When the reaction Ru(CH3)Cp(CO)2(g) + 16 O3(g) → Ru(s) + 6 CO2(g) + 2 CO(g) + 16 O2(g) + 4 H2O(g) is calculated with optB88-vdW//rev-vdW-DF2 (remark: this method missed its lab check, putting depositions too far uphill), the E$_{elec}$(products) − E$_{elec}$(reactants) is -53.79 eV, the Gibbs free energy change at 200 °C for gaseous reactants and products each at 1 bar is -61.11 eV, the Gibbs free energy change at 300 °C for gaseous reactants and products each at 1 bar is -62.68 eV and the Gibbs free energy change at 400 °C for gaseous reactants and products each at 1 bar is -64.21 eV.